Simulation summary

| Crystal | System | Functional | Remark | Result |
|---|---|---|---|---|
| ZrSSe-on-GaSe bilayer, AbbA BaC stacked, with the ZrSSe layer ordered S-Zr-Se upward | bottom-up stacking notation, uppercase anions, strained into a commensurate 1×1 cell | DFT-LDA | not checked against measurements | energy of the valence band top measured from the vacuum level above -6.016 eV; conduction band edge with respect to the vacuum level above the slab -5.465 eV |
| a bilayer of SnSSe (S-Sn-Se from the bottom) on SnS2 in AbC BaC stacking | sites lettered from the bottom, anions in capitals, strained to a common lattice | rev-vdW-DF2 | not checked against measurements | energy of the valence band top measured from the vacuum level above -6.043 eV; conduction band edge with respect to the vacuum level above the slab -5.288 eV |
| an NbOI2-type monolayer of NbOI2 | at -1% biaxial strain, relaxed from a polar start | HSE06 on r²SCAN+rVV10 geometries | not checked against measurements | VBM at Γ relative to the vacuum level above -5.836 eV; E_CBM(Y) − E_vac (top side) -4.238 eV |
| 1L Al2SeTe2 (α-In2Se3 prototype, bottom→top Se-Al-Te-Al-Te) | geometry optimized from a polar guess, CN 4 metal at the bottom and CN 6 metal at the top | HSE06 on r²SCAN+rVV10 geometries | not checked against measurements; another form is lower than the polar one | valence-band maximum (VBM) aligned to the vacuum above the slab (at a fraction 0.22 of the Γ→M line) -5.728 eV; conduction band edge at Γ with respect to the vacuum level above the slab -4.970 eV |
| bilayer of GaSe-type GaInTe2 (Te-Ga-In-Te from the bottom) on GaSe-type GaInTe2 (Te-In-Ga-Te from the bottom) in AbbA BccB stacking | stacking order: bottom → top, anions: uppercase | r²SCAN+rVV10 | not checked against measurements | VB maximum position w.r.t. the vacuum above the slab (at 0.12 of the Γ→K segment) -5.288 eV; share of the VBM partial charge density in layer 1 from the bottom 48 %; share of the VBM partial charge density in layer 2 from the bottom 52 %; CBM at M vs. vacuum (top surface) -4.132 eV; CBM weight on layer 1 from the bottom 71 %; CBM weight on layer 2 from the bottom 29 % |
| a parallel bilayer of CdI2-type ZnBr2 on SnS2 in AbC AbC stacking | sites lettered from the bottom, anions in capitals, strained to a common lattice | rev-vdW-DF2 | not checked against measurements | energy of the valence band top measured from the vacuum level above -6.859 eV; conduction band edge with respect to the vacuum level above the slab -5.343 eV |
| bilayer of HfSSe (S-Hf-Se from the bottom) on HfSSe (Se-Hf-S from the bottom) in AcB AcB stacking | stacking order: bottom → top, anions: uppercase | rev-vdW-DF2 with spin-orbit coupling | not checked against measurements | VBM at Γ relative to the vacuum level above -5.746 eV; share of the VBM partial charge density in layer 1 from the bottom 50 %; share of the VBM partial charge density in layer 2 from the bottom 50 %; CBM at M vs. vacuum (top surface) -5.255 eV; CBM weight on layer 1 from the bottom 50 %; CBM weight on layer 2 from the bottom 50 % |
| bilayer of α-In2Se3-type Ga2Te3 (fourfold side up) on α-In2Se3-type Ga2Te3 (fourfold side down) in AbBcA CaBbC stacking | stacking order: bottom → top, anions: uppercase | DFT-LDA | not checked against measurements; rough, as the gap is nearly or fully closed; a layer's own planes slip at some shifts, so it may keep its form only by symmetry | energy of the valence band top measured from the vacuum level above -4.385 eV; conduction band edge with respect to the vacuum level above the slab -4.647 eV |
| single-layer H-MoTe2 atop polar single-layer CuGaP2Se6 | √3×√3 on 1×1 cells, rotated by 30°, the polar layer strained to fit, the polar layer's dipole away from H-MoTe2, which lies on its side without the Cu | rev-vdW-DF2 with spin-orbit coupling | not checked against measurements; the polarity is only the starting one, as the polar layer doesn't keep both | VBM w.r.t. upper vacuum, at Γ (folded supercell zone) -4.975 eV; share of the VBM partial charge density in layer 1 from the bottom 1 %; share of the VBM partial charge density in layer 2 from the bottom 99 %; conduction band minimum relative to the vacuum above (at K in the supercell's folded zone) -4.408 eV; CBM weight on layer 1 from the bottom 95 %; CBM weight on layer 2 from the bottom 5 % |
| single-layer CuGaP2S6 with the CuInP2S6 structure | polarization up, relaxed from polar initial positions | HSE06 on r²SCAN+rVV10 geometries | not checked against measurements; another form is lower than the polar one | absolute K-point VBM position (referenced to the vacuum above) -6.474 eV; conduction band edge at Γ with respect to the vacuum level above the slab -3.819 eV |
| an α-In2Se3-type monolayer of In2SSe2 (S-In-Se-In-Se from the bottom) | the polar form is the one with its fourfold metal below, in the reversed form with its fourfold metal above, on the polar form's lattice | r²SCAN+rVV10 | not checked against measurements | valence-band maximum (VBM) aligned to the vacuum above the slab (at a fraction 0.30 of the Γ→M line) -5.474 eV; conduction band edge at Γ with respect to the vacuum level above the slab -4.044 eV |
| bilayer of PtSSe (Se-Pt-S from the bottom) on PtSSe (S-Pt-Se from the bottom) in AbC BcA stacking | stacking order: bottom → top, anions: uppercase | HSE06 on r²SCAN+rVV10 geometries | not checked against measurements | VB maximum position w.r.t. the vacuum above the slab (at 0.25 of the Γ→K segment) -6.692 eV; share of the VBM partial charge density in layer 1 from the bottom 50 %; share of the VBM partial charge density in layer 2 from the bottom 50 %; E_CBM at wave vector 0.80 × ΓK w.r.t. the vacuum above the top surface -4.879 eV; CBM weight on layer 1 from the bottom 50 %; CBM weight on layer 2 from the bottom 50 % |
| an antiparallel bilayer of MoGe2N4 in AbBcBbA BaAcAaB stacking | sites lettered from the bottom, anions in capitals | rev-vdW-DF2 with spin-orbit coupling | not checked against measurements | VB maximum position w.r.t. the vacuum above the slab (at 0.06 of the Γ→K segment) -5.655 eV; share of the VBM partial charge density in layer 1 from the bottom 50 %; share of the VBM partial charge density in layer 2 from the bottom 50 %; E_CBM(K) − E_vac (top side) -4.752 eV; CBM weight on layer 1 from the bottom 50 %; CBM weight on layer 2 from the bottom 50 % |
| van der Waals bilayer of monolayer GaSe-type InS on polar monolayer α-In2Se3-type Ga2Se3 | 1×1 on 1×1 supercells, polar layer strained to fit, its dipole pointing away from the GaSe-type InS on its sixfold side | HSE06 on r²SCAN+rVV10 geometries | not checked against measurements | VB maximum position w.r.t. the vacuum above the slab (at 0.25 of the Γ→K segment) -6.714 eV; share of the VBM partial charge density in layer 1 from the bottom 39 %; share of the VBM partial charge density in layer 2 from the bottom 61 %; conduction band edge at Γ with respect to the vacuum level above the slab -5.045 eV; CBM weight on layer 1 from the bottom 94 %; CBM weight on layer 2 from the bottom 6 % |
| bilayer of H-WSeTe (Te-W-Se from the bottom) on H-WSeTe (Se-W-Te from the bottom) in AbA CbC stacking | stacking order: bottom → top, anions: uppercase | DFT-LDA | not checked against measurements | energy of the valence band top measured from the vacuum level above -5.567 eV; conduction band edge with respect to the vacuum level above the slab -4.247 eV |
| bilayer of BiTeI (Te-Bi-I from the bottom) on BiTeI (I-Bi-Te from the bottom) in AcB CaB stacking | stacking order: bottom → top, anions: uppercase | r²SCAN+rVV10 | not checked against measurements | VBM at Γ relative to the vacuum level above -5.800 eV; share of the VBM partial charge density in layer 1 from the bottom 50 %; share of the VBM partial charge density in layer 2 from the bottom 50 %; conduction band edge at Γ with respect to the vacuum level above the slab -4.363 eV; CBM weight on layer 1 from the bottom 58 %; CBM weight on layer 2 from the bottom 42 % |
| parallel bilayer GaSe with AbbA BccB stacking | εxx = εyy = +4%, atomic planes listed from the bottom, A/B/C for anions and a/b/c for cations | rev-vdW-DF2 | not checked against measurements | energy of the valence band top measured from the vacuum level above -5.575 eV; conduction band edge with respect to the vacuum level above the slab -4.976 eV |
| van der Waals bilayer of monolayer GaSe-type AlTe on polar monolayer α-In2Se3-type In2S3 | 1×1 on 1×1, lattice matched by straining the polar layer, dipole pointing to the GaSe-type AlTe on the 4-coordinated-metal side | r²SCAN+rVV10 | not checked against measurements | VB maximum position w.r.t. the vacuum above the slab (at 0.19 of the Γ→K segment) -5.473 eV; share of the VBM partial charge density in layer 1 from the bottom 15 %; share of the VBM partial charge density in layer 2 from the bottom 85 %; conduction band edge at Γ with respect to the vacuum level above the slab -4.459 eV; CBM weight on layer 1 from the bottom 86 %; CBM weight on layer 2 from the bottom 14 % |
| Janus monolayer Si2SeTe of SnS type with Si–Se in the top sublayer and Si–Te in the bottom sublayer | relaxed from a polar initial structure | PBEsol with spin-orbit coupling | not checked against measurements; rough, as the gap is nearly or fully closed; another form is lower than the polar one | valence band maximum relative to the vacuum above, at 0.75 of the way from Γ to X -3.822 eV; conduction band minimum relative to the vacuum above (at 0.15 of the way from X to S) -3.679 eV |
| AbC AbC-stacked PtSSe/PtSe2 heterobilayer with PtSSe on top, ordered S-Pt-Se from the bottom | bottom-up stacking notation, uppercase anions, strained into a commensurate 1×1 cell | r²SCAN+rVV10 | not checked against measurements | VB maximum position w.r.t. the vacuum above the slab (at 0.21 of the Γ→K segment) -4.972 eV; share of the VBM partial charge density in layer 1 from the bottom 60 %; share of the VBM partial charge density in layer 2 from the bottom 40 %; E_CBM − E_vac(top) at 0.52 of the way from Γ to M -4.311 eV; CBM weight on layer 1 from the bottom 31 %; CBM weight on layer 2 from the bottom 69 % |
| HfSSe (Se/Hf/S, bottom to top) atop monolayer HfSe2, AbC BaC stacking | bottom-up stacking notation, uppercase anions, strained into a commensurate 1×1 cell | rev-vdW-DF2 with spin-orbit coupling | not checked against measurements | VBM at Γ relative to the vacuum level above -5.442 eV; share of the VBM partial charge density in layer 1 from the bottom 99 %; share of the VBM partial charge density in layer 2 from the bottom 1 %; CBM at M vs. vacuum (top surface) -5.251 eV; CBM weight on layer 1 from the bottom 96 %; CBM weight on layer 2 from the bottom 4 % |
| monolayer GaSe-type AlSe on a polar monolayer of CuInP2Se6 | √3×√3 on 1×1 cells, rotated by 30°, the polar layer strained to fit, the polar layer's dipole towards GaSe-type AlSe, which lies on its side with the Cu | HSE06 on r²SCAN+rVV10 geometries | not checked against measurements | valence band maximum relative to the vacuum above, at K in the supercell's folded zone -6.144 eV; share of the VBM partial charge density in layer 1 from the bottom 99 %; share of the VBM partial charge density in layer 2 from the bottom 1 %; conduction band minimum at the supercell Γ point relative to the vacuum level above -4.121 eV; CBM weight on layer 1 from the bottom 97 %; CBM weight on layer 2 from the bottom 3 % |
| bilayer of GaSe-type Ga2SSe (S-Ga-Ga-Se from the bottom) on H-MoTe2 in AbA CaaC stacking | bottom-up stacking notation, uppercase anions, strained into a commensurate 1×1 cell | DFT-LDA | not checked against measurements | energy of the valence band top measured from the vacuum level above -4.969 eV; conduction band edge with respect to the vacuum level above the slab -3.922 eV |
| monolayer In2Se2Te in the α-In2Se3 structure with atomic sequence Se–In–Te–In–Se from bottom to top | geometry optimized from a polar guess, CN 4 metal at the bottom and CN 6 metal at the top | DFT-LDA | not checked against measurements; rough, as the gap is nearly or fully closed; another form is lower than the polar one | energy of the valence band top measured from the vacuum level above -5.710 eV; conduction band edge with respect to the vacuum level above the slab -5.710 eV |